With DFT-PBEsol, we obtain for As replacing S (site 5 of 8) in ordered Mg0.375Zn0.625S (P3m1, No. 156) (1 of 24 replaced) an energy of substitution of 3.56 eV.